Computed values

1. MgZn7Se8 (magnesium zinc selenide) in F-43m, As interstitial (As_i), alloy with an ordered atomic arrangement: r2SCAN with HSE06 band edges (remark: a lower state may be missing; the guest may have taken a host atom's site; an unsure finite-size correction; the host's gap may be too narrow) (+3/+1) thermodynamic transition level above the valence band edge 0.41 eV, (+3/+1) thermodynamic transition level below the conduction band edge 2.08 eV
2. InGaZnO4 in P2/m, monoclinic, gallium-site technetium, Ga and Zn ordered in rows, charge 0, spin 2, about Cs symmetry, nucleus: O with 2 Zn at 1.94 to 1.95 Å, 1 Ga at 2.02 Å and 1 Tc at 2.20 Å, 2.2 Å from the atom with the most spin: hybrid DFT (HSE06) ¹⁷O isotropic hyperfine coupling constant -22.0 MHz, anisotropic ¹⁷O hyperfine coupling constant b (A∥ = a + 2b) -2.55 MHz, ¹⁷O CQ 0.50 MHz, EFG asymmetry parameter η 0.02, Voronoi spin population of the atom 0.154 electrons, s-orbital spin population in the atom's PAW sphere 0.010 electrons
3. dissociation of adsorbed CH3OH to adsorbed CH3 and OH on the Mo(110) surface with CO preadsorbed at a coverage of 7.1 nm⁻², 1.12 nm² of surface per periodic cell: r2SCAN+rVV10//rev-vdW-DF2 (remark: the same calculation in rev-vdW-DF2 missed its lab check on clean surfaces' barriers; a lower path, on which other bonds change too, may exist; any barrier to entering the layer is left out) apparent activation energy relative to the gas-phase reactant -0.09 eV
4. a-In-Zn-O (cation ratio In:Zn = 1:1), O atom (bonded to 2 In and 2 Zn; 3.19 Å from the defect) at an O vacancy with one H 2.2 Å away (charge -1; as H on metal; the missing O was bonded to 2 In and 1 Zn; the metals nearest to the vacant site are In at 1.6 Å, In at 1.8 Å, Zn at 2.3 Å, In at 3.2 Å and In at 3.3 Å): DFT (r2SCAN) (remark: not checked against measurements; a learned potential made the glass; the structure isn't a minimum in HSE06; it may ionize in a larger cell; metals trap two of the electrons, and in HSE06 such forms are almost never as stable as charge +1; without the cell's charged background, about 0.2 eV higher per unit of positive charge; with the core hole its sign may differ) initial-state chemical shift of the O 1s binding energy from its mean in the defect-free film 0.12 eV, initial-state O 1s core-level shift (CLS) from the same atom's binding energy in the pristine structure -0.12 eV
5. a bilayer of H-WSeTe (Se-W-Te from the bottom) in AbA BcB stacking, sites lettered from the bottom, anions in capitals: rev-vdW-DF2 (remark: not checked against measurements) calculated band gap 0.92 eV
6. adsorbate-free monoclinic HfO2(001) surface, ordered monolayer of the carboxylic acid C13H10O2 (R-COOH → RCOO* + H*, R = biphenyl-4-yl, H* on a surface anion), molecules packed at 3.79 per nm², 2 to a cell: r2SCAN+rVV10 on rev-vdW-DF2 geometries (remark: this kind of calculation missed its lab check; such changes were mostly too negative; the surface may rebuild to a lower form; includes a rearrangement of the surface) work function shift relative to the uncoated surface, from the vacuum potential step in the absence of band bending -2.49 eV
7. α-gallium nitride, Rh interstitial (Rh_i), charge -1, atom: N with 3 Ga at 1.85 to 1.95 Å and 1 Rh at 2.08 Å, 2.1 Å from the defect: PBEsol ΔSCF on r2SCAN geometries (remark: such values missed their lab check) N 1s core-level shift (CLS) referenced to the ideal bulk crystal -1.34 eV
8. a-SiO2 with surface Si–CH3 groups (4.1 nm⁻²), one impact of a neutral 35 eV Ar atom, impinging along the normal, 0.1 Å off the middle of the widest gap between top atoms, lateral distances 1.83 Å to O sitting 1.7 Å below the top and 1.53 Å to O sitting 2.5 Å below the top, 0 K slab, when the force on the projectile peaks: r2SCAN molecular dynamics (remark: one trajectory, not a mean; a learned potential made the glass) force acting on the projectile 33.7 eV/Å, distance between the projectile and the nearest O atom 1.64 Å, vertical distance of the projectile below the host's top atom (negative above it) 2.53 Å
9. interstitial H near the a-Al2O3/a-Si3N4 interface, on the a-Si3N4 side, 2.4 Å from interface 2, bonds: 1 N at charge +1, 1 Si at charge -1: TASK (remark: one site in one model; shallow levels aren't counted; its depth differs with its charge) q(EF = E_VBM), a-Si3N4 1 e, stable charge state at the CBM of amorphous Si3N4 -1 e
10. alpha-alumina in R-3c, Mg dopant on an Al site paired with a N dopant on an O site (Mg_Al–N_O), charge 0, spin 1, about C1 symmetry, nucleus: Al with 5 O at 1.80 to 1.94 Å and 1 N at 2.25 Å, 2.25 Å from the atom with the most spin: hybrid DFT (HSE06) ²⁷Al nuclear quadrupole coupling constant (NQCC) 4.28 MHz, EFG asymmetry parameter η 0.66, Voronoi spin population of the atom 0.015 electrons, s-orbital spin population in the atom's PAW sphere -0.002 electrons, local p-channel spin population (PAW-sphere projection) 0.002 electrons, d contribution to the site's PAW-sphere spin magnetisation 0.005 electrons
11. interstitial H near the interface of Si4O5N2 on Si(001), 1.3 Å into the Si from interface 1, bonded to 1 N at charge +1, bonded to 1 Si at charge -1, Fermi level at the VBM of Si, against H2 molecules: hybrid DFT (HSE06) (remark: one site in one model; its depth differs with its charge; not checked against measurements) formation energy of the +1 charge state -0.25 eV
12. initially bare HfN(100), after adsorbing 14.7 F per nm², reaction F(g) → F(surface), 0.81 nm² cell: r2SCAN+rVV10 (remark: not checked against measurements; a rebuilt layer, which a real surface needn't reach; r2SCAN+rVV10's magnetism here may be an artefact) average ΔE of reaction over the coverage range from zero to the present coverage -5.92 eV
13. amorphous mixed oxide of indium, gallium and zinc in the atomic proportions 3:1:2, O atom (bonded to 3 In and 1 Ga; 3.23 Å from the defect) at an O vacancy holding one H (charge -1; as H on metal; the missing O was bonded to 1 In and 2 Zn; nearest metals Zn at 1.8 Å, In at 1.9 Å, Zn at 1.9 Å, In at 3.1 Å and Ga at 3.5 Å): LAK on r2SCAN geometries (remark: such values missed their lab check; a learned potential made the glass; it may ionize in a larger cell; metals trap two of the electrons, and in HSE06 such forms are almost never as stable as charge +1) ¹⁷O QCC (C_Q) -1.92 MHz
14. bilayer of boron phosphide on MoSSe (S-Mo-Se from the bottom) with its upper layer shifted 5/12 of the cell's long diagonal from AbA Ac stacking, sites lettered from the bottom, anions in capitals, strained to a common lattice, AbA Ba is at 1/3: r2SCAN+rVV10 (remark: not checked against measurements) stacking energy relative to AbA Ba 0.44 meV per unit cell, vdW gap d_vdW (atomic plane to atomic plane) 3.634 Å, electrostatic potential difference (vacuum above minus vacuum below) 837.5 mV
15. diamond(111), with one H on each top C atom, after adsorbing 18.3 O per nm², removal of one surface atom as C(g), simulation cell with a 0.88 nm² cross-section parallel to the surface: HSE06//r2SCAN+rVV10 (remark: not checked against measurements; an upper bound) lowest removal energy found among the sites, with any ligands supplied by the surface 12.77 eV
16. monoclinic gallium oxide, Al dopant on a Ga site paired with a Ca dopant on a Ga site (Al_Ga–Ca_Ga), charge 0, spin 1/2, on the Ga site with 6 O at a mean 2.00 Å and the Ga site with 6 O at a mean 2.00 Å, about C1 symmetry, nucleus: O with 2 Ga at 1.87 to 1.88 Å and 1 Al at 1.90 Å, 2.6 Å from the atom with the most spin: DD-PBE0 on HSE06 geometries ¹⁷O isotropic hyperfine coupling constant -16.0 MHz, anisotropic ¹⁷O hyperfine coupling constant b (A∥ = a + 2b) -12.3 MHz, ¹⁷O CQ 5.86 MHz, Voronoi spin population of the atom 0.069 electrons
17. LaAlO3 (amorphous), reaction Al-O + CH3OH → Al-OCH3 + H-O of one molecule with one Al-O bond, one scissile bond (1.72 Å, chosen for a low TS), attacked Al center bound to 4 O, leaving-group O to 1 Al and 2 La at 103° and 143° to the scissile bond: r2SCAN+rVV10 (remark: a learned potential made the glass; other bonds change too) zero-point energy correction to the pre-reaction complex energy (relative to the free gas and the empty glass) 0.11 eV
18. TiB2 in P6/mmm, Ta migration by the vacancy mechanism, on Ti's site, paired with a vacancy of Ti, rich limits set by the pure elements or spontaneous vacancies, ignoring other compounds: PBEsol on r2SCAN geometries (remark: the same calculation in r2SCAN missed its lab check; may not be converged with the cell's size; diffusion in real samples may be far faster) Q with thermal equilibrium vacancies (Ti-rich limit) 13.09 eV, Q with thermal equilibrium vacancies (B-rich limit) 9.70 eV
19. polar orthorhombic (Pca21) ZrO2 with Mg on 6.25% of the cation sites and compensating vacancies on 3.12% of the O sites, epitaxially strained to the (001) plane of the polar phase at 0% biaxial strain, in its own lowest-energy orientation, single Zr30Mg2O62 SQS: r2SCAN+rVV10 (remark: not checked against measurements; the best-oriented polar phase is strongly distorted) short lattice constant of the pseudocubic cell 5.067 Å, length of the middle pseudocubic axis 5.080 Å, max(apc, bpc, cpc) 5.239 Å
20. SiH2I2(ads) → SiH2I(ads) + I(ads) on Si-terminated NbSi2(10-12) at an I precoverage of 5.2 nm⁻², 1.53 nm² of surface per periodic cell: harmonic transition-state theory on rev-vdW-DF2 (remark: this method missed its lab check on clean surfaces' barriers; the surface itself rearranges; a lower path, on which other bonds change too, may exist) log10 of the forward rate coefficient in s⁻¹ at 200 °C 0.7, log10 of the forward rate coefficient in s⁻¹ at 300 °C 2.7, log10 of the forward rate coefficient in s⁻¹ at 400 °C 4.1
21. amorphous mixed oxide of indium, gallium and zinc in the atomic proportions 2:1:3, Zn atom (with a share of the trapped electrons; neighbours O at 1.95, 2.04 and 2.11 Å; nearest metal In at 2.71 Å; 4.38 Å from the defect) at an O vacancy holding one H (charge -1; as H on metal; the missing O was bonded to 2 In and 1 Ga; nearest metals Ga at 2.0 Å, In at 2.4 Å, In at 2.4 Å, Zn at 3.1 Å and Ga at 3.1 Å): DFT (r2SCAN) (remark: not checked against measurements; a learned potential made the glass; it may ionize in a larger cell; metals trap two of the electrons, and in HSE06 such forms are almost never as stable as charge +1; includes a lasting rearrangement of the glass; without the cell's charged background, about 0.2 eV higher per unit of positive charge; with the core hole its sign may differ) initial-state chemical shift of the Zn 1s binding energy from its mean in the defect-free film 0.91 eV, initial-state Zn 1s core-level shift (CLS) from the same atom's binding energy in the pristine structure 0.77 eV
22. 8-formula-unit CaTiO3 perovskite supercell with 2 Bi substituted for Ca and 2 Sc for Ti, space group P1, single quasi-random configuration, relaxed stress-free cell: r2SCAN+rVV10 (remark: not checked against measurements) relative contribution of O orbitals to the VB edge 0.80, relative contribution of Bi orbitals to the VB edge 0.17, Ti weight at the conduction band minimum (CBM) 0.92, O weight at the conduction band minimum (CBM) 0.06
23. Si on C's site near the interface of nitrided SiO2 on the polar faces of 4H-SiC, 0.7 Å into the 4H-SiC from interface 1, the Si face, (0001), of 4H-SiC against nitrided SiO2, at a site bonded to 4 Si: hybrid DFT (HSE06) (remark: one site in one model; includes a wider rearrangement of the stack; this method missed its lab check) Fermi level above the amorphous SiO2 VBM at which charge states +1 and 0 have equal formation energy 3.90 eV, trap depth below the conduction band of amorphous SiO2, +1/0 transition 3.57 eV
24. amorphous In-Zn oxide (In:Zn = 1:5), O atom (bonded to 2 In and 1 Zn; to 2 In and 2 Zn without the defect; 3.16 Å from the defect) at interstitial H (charge -1; as H on metal; nearest metals Zn at 1.7 Å, In at 1.9 Å, In at 2.8 Å, Zn at 2.8 Å and Zn at 2.9 Å): HSE06 on r2SCAN geometries (remark: such values missed their lab check; a learned potential made the glass; usually not the lowest form at this charge) ¹⁷O QCC (C_Q) 2.38 MHz
25. the gas-phase protolysis Pt(MeCp)(CH3)(NH2)2 + NH3 → Pt(MeCp)(NH2)3 + CH4: r2SCAN-D4//ωB97X-D3(BJ) (remark: the same calculation in ωB97M-V missed its lab check on activation energies) enthalpic barrier at 298 K from infinitely separated reactants along the singlet reaction path 166.4 kJ mol⁻¹
26. nitrogen on the oxygen site with added fluorine near the interface of a-SiO2 on a-InGaZnO4, depth in a-InGaZnO4 = 3.0 Å, relative to interface 1: hybrid DFT (HSE06) (remark: one site in one model; includes a wider rearrangement of the stack; its depth differs with its charge; not checked against measurements) Eb(F) at constant q = +1 (vs. free F atom, Eb > 0 means bound) 3.19 eV
27. a-In-Ga-O (cation ratio In:Ga = 1:5), O atom (bonded to 3 Ga; 3.88 Å from the defect) at interstitial H (charge -1; as a hydroxyl; nearest metals Ga at 2.4 Å, In at 2.6 Å, Ga at 2.7 Å, Ga at 2.9 Å and Ga at 2.9 Å): LAK on r2SCAN geometries (remark: such values missed their lab check; a learned potential made the glass; metals trap two of the electrons, and in HSE06 such forms are almost never as stable as charge +1) ¹⁷O QCC (C_Q) 5.88 MHz
28. wurtzite AlN in P63mc, O on N's site, net spin 1 μB at charge 0 and 0 μB at charge -1: DFT (r2SCAN) (remark: one charge is never the lowest (negative U); one vibration describes it poorly; such barriers missed their lab check, and real ones can be far lower) classical barrier to electron trapping by the defect in charge state 0, from configuration-coordinate curves 0.29 eV
29. trivalent silicon defect (neighbors: 2 Ge + 1 O) near the interface of Si-lattice-matched strained Si0.75Ge0.25(001) with a HfO2-on-SiO2 dielectric, 0.4 Å into the Si0.75Ge0.25 from interface 4, the lower (001) face of Si0.75Ge0.25 against SiO2, total charge +1, reaction: Si-H → H in one of that atom's back bonds: DFT (r2SCAN) (remark: one path at one site in one model; a carrier stays in the bands, so the reacting atoms have another charge; the same calculation in HSE06 missed its lab check) energy barrier from the initial state to the transition state 1.90 eV, reverse energy barrier 0.11 eV, energy of reaction (final minus initial state) 1.79 eV
30. ditungsten nitride (W2N) in I41/amd, Cr interstitial (Cr_i): PBEsol on r2SCAN geometries (remark: not checked against measurements; the host's order may not be its lowest) dissolution energy of Cr, referenced to bulk Cr 5.33 eV
31. (V_N + F) near the interface of polar-oriented GaN with overlying Si3N4, amorphous Si3N4 on GaN(0001) (Ga face), interface no. 1, 1.2 Å from the interface into the Si3N4: TASK (remark: one site in one model; a metastable level in HSE06; the same calculation in HSE06 missed its lab check) (+2/+1) charge transition level above the VBM of GaN 2.38 eV, (+1/0) charge transition level above the VBM of GaN 1.59 eV
32. CH3N(CH3)CH2CHCH2 on (010)-oriented NiSi with a mixed Ni/Si terminating layer (crystal axes chosen so that b < a < c): detailed balance with unit sticking on RPBE//rev-vdW-DF2 (remark: the same calculation in rev-vdW-DF2 missed its lab check on binding energies) desorption rate constant at 200 °C, log10(k/s⁻¹) 7.8, desorption rate constant at 300 °C, log10(k/s⁻¹) 10.0, desorption rate constant at 400 °C, log10(k/s⁻¹) 11.5